First-principles data

Q: What does LDA give for a Vac(Ni)^× center in Sr2NiCuSb2 (P-6m2, hexagonal) (24-atom host supercell) (remark: doubtful)?
A: The density of states within about 0.4 eV of the Fermi level is 0.449 states/eV per atom.

Q: What does GGA-PBEsol give for As substituting for N (next to 4 In and 2 Sc) in YSc2In3N6 (Pmmm) (1 in 24)?
A: The substitution energy is 2.71 eV.

Task: estimate the optPBE-vdW result for a Cl(Se) center (site 1 of 9) in ordered Hf0.6Zr0.4S0.2Se1.8 (P3m1, trigonal) (1-in-36 replacement) (remark: doubtful).
Answer: net spin moment of the cell 0.300 μB and largest spin moment on one atom 0.052 μB

Q: What does rVV10 give for a two-dimensional (2D) nanosheet of YClBr2 (C2/m, monoclinic) (1-layer slab)?
A: The calculated smallest direct gap is 4.072 eV.